We ran DFT-r2SCAN on LiRuRhSb in No. 129 (spin polarization neglected) and found that its density is 9.61 g/cm³, its cohesive energy is 4.38 eV/atom and its states at Fermi level is 0.39 per eV per atom.